DFT results

* 4H-SiC (P6₃mc), aluminum-for-silicon substitution adjacent to a boron-for-carbon substitution (Al_Si–B_C), 4H phase, charge state 0, on the C site coordinated by 4 Si at 1.89 Å and the Si site coordinated by 4 C at 1.89 to 1.90 Å: r2SCAN (remark: such values missed their lab check; the frozen core may make Si's shifts 10 to 20% too large) initial-state ΔEB(Si 2p) w.r.t. perfect crystal (avg. of 2 atoms at r = 2.4 Å from defect center, lower-valued of 2 site types at this r) -0.42 eV, initial-state Si 2p core-level binding energy shift relative to the pristine crystal for an atom 2.4 Å from the defect center (higher value of 2 inequivalent site types at that distance) -0.36 eV, Si 2p EB(defective) − EB(pristine) in the initial-state picture for an atom 3.3 Å from the defect centre -0.11 eV, initial-state Si 2p BE shift vs. the perfect crystal (avg. of 2 atoms, 3.7 Å from defect center) -0.05 eV, Si 2p binding energy shift from the defect-free crystal in the initial-state approximation, for one atom 3.9 Å from the defect centre (lower value of 2 site types at this distance) 0.01 eV, initial-state Si 2p core-level binding energy shift relative to the pristine crystal for an atom 3.9 Å from the defect center (higher value of 2 inequivalent site types at that distance) 0.08 eV
* zinc blende SiGe, ruthenium-for-silicon substitution (Ru_Si), chemically ordered alloy, defect charge 0: r2SCAN (remark: such values missed their lab check; metastable, as the same atoms form a lower defect; one k-point can split like atoms by about 0.3 eV; the frozen core may make Si's shifts 10 to 20% too large) initial-state Si 2p BE shift vs. the perfect crystal (avg. of 12 atoms, 3.9 Å from defect center) -0.05 eV
* diamond cubic Si, substitutional aluminum adjacent to nickel in an interstitial position (Al_Si–Niᵢ), net charge -1 e: r2SCAN (remark: such values missed their lab check; one k-point can split like atoms by about 0.3 eV; the frozen core may make Si's shifts 10 to 20% too large) initial-state Si 2p BE shift vs. the perfect crystal (avg. of 2 atoms, 3.6 Å from defect center) -0.34 eV, initial-state Si 2p BE shift vs. the perfect crystal (avg. of 2 atoms, 3.9 Å from defect center) -0.25 eV, Si 2p EB(defective) − EB(pristine) in the initial-state picture for an atom 4.0 Å from the defect centre -0.24 eV, initial-state Si 2p BE shift vs. the perfect crystal (avg. of 2 atoms, 4.4 Å from defect center) -0.31 eV, Si 2p EB(defective) − EB(pristine) in the initial-state picture for an atom 4.6 Å from the defect centre -0.26 eV
* sinoite (Si₂N₂O), phosphorus-for-silicon substitution adjacent to a phosphorus-for-silicon substitution (P_Si–P_Si), net charge -2 e: r2SCAN (remark: such values missed their lab check) Si 2p EB(defective) − EB(pristine) in the initial-state picture for an atom 2.9 Å from the defect centre -2.05 eV, Si 2p EB(defective) − EB(pristine) in the initial-state picture for an atom 3.2 Å from the defect centre -2.30 eV, N 1s EB(defective) − EB(pristine) in the initial-state picture for an atom 3.2 Å from the defect centre -0.55 eV, Si 2p EB(defective) − EB(pristine) in the initial-state picture for an atom 3.3 Å from the defect centre -1.31 eV, Si 2p EB(defective) − EB(pristine) in the initial-state picture for an atom 3.4 Å from the defect centre -1.60 eV, O 1s EB(defective) − EB(pristine) in the initial-state picture for an atom 3.5 Å from the defect centre -0.34 eV